DFT results

At the r2SCAN+rVV10//rev-vdW-DF2 level, the reaction HCOOH* → COOH* + H* on Mo(110) precovered with 8.9 Cl per nm² (1.12 nm² cell) (remark: not checked against measurements; the layer rearranges into a higher form than its reference, and a lower one may exist) shows a surface reaction energy ΔE, each adsorbate in its own cell of -0.17 eV.